hafnium vanadium titanium nitride HfVTiN$_{3}$ (P$\bar{3}$m1, trigonal), P$\bar{3}$m1 ordered phase, 0% dissimilar pairs by PBEsol → density 9.092 g/cm³, mean distance to the nearest neighbour 2.119 Å, lattice constant a 3.031 Å, lattice constant c 14.66 Å
indium lithium oxide InLiO (P4/mmm, tetragonal) by LDA → density 6.016 g/cm³, mean distance to the nearest neighbour 2.119 Å, lattice constant a 2.932 Å, lattice constant c 4.423 Å, mean distance from the Li site to its 2 nearest neighbours 2.073 Å